Sc₃HfZn₄ (No. 123) by r2SCAN -> Sc 3d PDOS at EF (states/eV/Sc atom) 1.30, Hf 5d PDOS at EF (states/eV/Hf atom) 1.26, Zn 3d PDOS at EF (states/eV/Zn atom) 0.022
Sc12ZrAl3 (P4/mmm) by r2SCAN -> Sc 3d PDOS at EF (states/eV/Sc atom) 0.81, Zr 4d PDOS at EF (states/eV/Zr atom) 1.64, Al 3p PDOS at EF (states/eV/Al atom) 0.19
WPd₆Zn (No. 123) by r2SCAN -> W 5d PDOS at EF (states/eV/W atom) 1.28, Pd 4d PDOS at EF (states/eV/Pd atom) 0.15, Zn 3d PDOS at EF (states/eV/Zn atom) 0.003
Y₂PdPt₅ (No. 55) by r2SCAN -> Y 4d PDOS at EF (states/eV/Y atom) 0.28, Pd 4d PDOS at EF (states/eV/Pd atom) 0.47, Pt 5d PDOS at EF (states/eV/Pt atom) 0.61
Ti2AuGa (Cmmm) by r2SCAN -> Ti 3d PDOS at EF (states/eV/Ti atom) 0.81, Au 5d PDOS at EF (states/eV/Au atom) 0.13, Ga 4s PDOS at EF (states/eV/Ga atom) 0.016, Ga 4p PDOS at EF (states/eV/Ga atom) 0.13
VRu₆Ga₅ (No. 71) by r2SCAN -> V 3d PDOS at EF (states/eV/V atom) 0.25, Ru 4d PDOS at EF (states/eV/Ru atom) 1.11, Ga 4s PDOS at EF (states/eV/Ga atom) 0.012, Ga 4p PDOS at EF (states/eV/Ga atom) 0.098
HfNbSe₄ (No. 12) by r2SCAN+rVV10 -> Hf 5d PDOS at EF (states/eV/Hf atom) 0.34, Nb 4d PDOS at EF (states/eV/Nb atom) 1.31, Se 4p PDOS at EF (states/eV/Se atom) 0.15
SrNi3As2 (C2/m) by r2SCAN -> Sr 4d PDOS at EF (states/eV/Sr atom) 0.37, Ni 3d PDOS at EF (states/eV/Ni atom) 0.95, As 4s PDOS at EF (states/eV/As atom) 0.033, As 4p PDOS at EF (states/eV/As atom) 0.48